DFT results

| Formula | System | Theory | Remark | Common logarithm of an upper bound on the high-pressure-limit rate constant in s⁻¹ at 200 °C | Common logarithm of an upper bound on the high-pressure-limit rate constant in s⁻¹ at 300 °C | Common logarithm of an upper bound on the high-pressure-limit rate constant in s⁻¹ at 400 °C |
|---|---|---|---|---|---|---|
| gas-phase reaction [AlCl2Br]2 → 2 AlCl2Br | - | a collision-limit estimate on CCSD(T)//PBE0-D3(BJ) | not checked against measurements | 5.5 | 7.9 | 9.6 |
| gas-phase reaction Sb(OMe)3 → Sb(OMe)2 + OMe | - | a collision-limit estimate on CCSD(T)//PBE0-D3(BJ) | not checked against measurements | -16.8 | -10.6 | -6.2 |
| gas-phase reaction PH2(iPr) → PH2 + iPr | - | a collision-limit estimate on PBE0-D3(BJ) | not checked against measurements | -10.7 | -5.6 | -2.0 |
| gas-phase reaction PdMe2(cod) → PdMe(cod) + Me | cod: 1,5-cyclooctadiene | a collision-limit estimate on PBE0-D3(BJ) | not checked against measurements | -6.1 | -1.7 | 1.4 |
| gas-phase reaction GeCl2(NMe2)2 → GeCl2(NMe2) + NMe2 | - | a collision-limit estimate on r²SCAN-D4//PBE0-D3(BJ) | not checked against measurements | -7.4 | -2.6 | 0.8 |
| gas-phase reaction Ag(iPr-amd) → Ag + iPr-amd | iPr-amd: N,N'-diisopropylacetamidinato | a collision-limit estimate on ωB97M(2)//PBE0-D3(BJ) | not checked against measurements | -6.2 | -2.2 | 0.6 |
| the gas-phase reaction SnF4(py) → SnF4 + pyridine | py: pyridine | a collision-limit estimate on PBE0-D3(BJ) | not checked against measurements | 4.4 | 6.7 | 8.4 |
| gas-phase reaction Pd(nacnac)2 → Pd(nacnac) + nacnac | nacnac: N,N'-dimethyl-2,4-pentanediiminato | a collision-limit estimate on ωB97M(2)//PBE0-D3(BJ) | not checked against measurements | -13.4 | -7.0 | -2.5 |